Simulation summary

compound	space group	system	method	remark	result	lab value
tetragonal SnHfO4	#113	-1.5% [110] uniaxial strain	PBEsol	-	hole mass (harmonic mean over directions) 1.690 m_e; energy relative to the unstrained cell 3.359 meV/atom; uniaxial stress, positive in tension -5.534 GPa	-
monoclinic Sc3AlN4	#12	-	PBEsol	doubtful: the gap is so narrow that the bands may be inverted	hole mass (harmonic mean over directions) 0.397 m_e	-
GeSiO4	P21	+1.6% biaxial strain in the (001) plane	revPBE+D3(BJ)	doubtful	hole mass (harmonic mean over directions) 2.857 m_e	-
Cd2ZnCl6	C2/m	+0.8% biaxial strain in the (010) plane	LDA	doubtful	hole mass (harmonic mean over directions) 1.570 m_e	-
monoclinic K4AgAuP2	#8	-	PBE	doubtful	hole mass (harmonic mean over directions) 1.882 m_e	-
tetragonal Cs2NaAuCl6	#139	+2.4% biaxial strain parallel to (110), zero out-of-plane strain	PBE	-	hole mass (harmonic mean over directions) 2.627 m_e; energy relative to the unstrained cell 1.808 meV/atom; mean in-plane stress, positive in tension 0.541 GPa	-
B1 lithium chloride	-	at a pressure of 12 GPa	LDA	-	hole mass (harmonic mean over directions) 0.989 m_e	-
monoclinic SiGe5N8	#6	-	PBEsol	doubtful	hole mass (harmonic mean over directions) 5.838 m_e	-
orthorhombic Ba3ZrTi2O9	#25	+3.6% biaxial strain parallel to (001), zero out-of-plane strain	PBE	doubtful	hole mass (harmonic mean over directions) 1.410 m_e	-
rhombohedral LaAgSeTe	#160	-	PBE+D3(BJ)	doubtful: the cell's symmetry or starting geometry may have kept it from a lower structure	hole mass (harmonic mean over directions) 0.614 m_e; elastic constant C11 69.95 GPa; elastic constant C12 47.40 GPa; elastic constant C13 38.82 GPa; elastic constant C33 47.61 GPa	-
6H-SiC	P63mc	+2% biaxial strain in the (0001) plane	GLLB-SC	-	hole mass (harmonic mean over directions) 0.589 m_e	SiC (6H, P63mc): hole mass 1 m_e (p-type, Hall measurements)
monoclinic LuAg2GaO4	#12	-	PBE	doubtful	hole mass (harmonic mean over directions) 2.878 m_e	-
tetragonal InAlP2	#115	-	PBE	-	hole mass (harmonic mean over directions) 0.244 m_e	-
tetragonal Pb3S2Se	#139	-	PBE	-	hole mass (harmonic mean over directions) 0.147 m_e; shear modulus (Hill average) 28.36 GPa; Young's modulus (Hill average) 71.65 GPa; elastic constant C11 87.34 GPa; elastic constant C12 49.09 GPa	-
orthorhombic SnGeSe2	#26	-2% [100] uniaxial strain	LDA	-	hole mass (harmonic mean over directions) 0.317 m_e	-
orthorhombic Sr2BiTaO6	#25	using the Ba2BiTaO6 cell parameters	r²SCAN	doubtful	hole mass (harmonic mean over directions) 1.112 m_e	-
tetragonal gallium(III) phosphate	#82	-	WC	doubtful	hole mass (harmonic mean over directions) 4.620 m_e	-
orthorhombic BaPbHfZrO6	#47	+2% [010] uniaxial strain	PBEsol	doubtful	hole mass (harmonic mean over directions) 1.524 m_e	-
orthorhombic SrLuCuS3	#63	-	r2SCAN+rVV10	-	hole mass (harmonic mean over directions) 0.678 m_e	-
orthorhombic Hf2ZrMoO8	#38	-	LDA	doubtful: the gap is so narrow that the bands may be inverted	hole mass (harmonic mean over directions) 1.677 m_e	-
Pb4Sn2Ta2O13	Imm2	-	PBEsol	-	hole mass (harmonic mean over directions) 1.246 m_e	-
TiO2	C2/m	on the lattice of ZrO2	PBEsol+U	doubtful: a control may not isolate what it is meant to, or may not be quite as described	hole mass (harmonic mean over directions) 2.233 m_e	unstrained TiO2 (anatase, I41/amd): hole mass 0.8 m_e (298 K)
HfTiO4	C2/m	-1.6% biaxial strain in the (001) plane	rev-vdW-DF2	-	hole mass (harmonic mean over directions) 1.877 m_e	-
tetragonal Sr2HfTiO6	#123	-0.5% [100] uniaxial strain	GLLB-SC	doubtful	hole mass (harmonic mean over directions) 1.507 m_e	-
orthorhombic NaLiAl2O4	#20	-	optB88-vdW	-	hole mass (harmonic mean over directions) 2.696 m_e	-
Hg2Zn2S3Se	P3m1	-	PBEsol	-	hole mass (harmonic mean over directions) 0.172 m_e	-
cubic MgZnSc4O8	#216	-	GLLB-SC	-	hole mass (harmonic mean over directions) 1.356 m_e	-
monoclinic InGa3O6	#8	ε_biax = -2% in the (010) plane	PBE	doubtful	hole mass (harmonic mean over directions) 1.303 m_e	-
tetragonal BVO4	#82	+1.6% [110] uniaxial strain	PBEsol	-	hole mass (harmonic mean over directions) 2.123 m_e; energy relative to the unstrained cell -0.038 meV/atom; uniaxial stress, positive in tension 0.490 GPa	-
monoclinic ZrTi5N4O6	#8	ε_biax = +1% in the (001) plane	PBE	-	hole mass (harmonic mean over directions) 0.868 m_e; energy relative to the unstrained cell 2.432 meV/atom; mean in-plane stress, positive in tension 3.503 GPa	-
CoCrCl6	-	sheet	PBEsol	-	hole mass (harmonic mean over directions) 3.217 m_e; largest spin moment on one atom 2.755 μB	-
hexagonal WMoSe2Te2	#187	-	rev-vdW-DF2	-	hole mass (harmonic mean over directions) 0.632 m_e	-